Computed values

## clean strained-Si (001) surface (2×1, −1.5% in-plane strain), reaction Si2H6(g) → SiH3* + SiH3* (dissociative adsorption; the two halves go to facing atoms of two dimer rows) at whichever two nearby dimer atoms give the lowest path (bare Si and bare Si), surface supercell of 2.29 nm²
r2SCAN+rVV10 results
remark: a state with two lone dangling bonds may have a lower, spin-polarized form
change in zero-point energy from the separated reactants to the product: 0.06 eV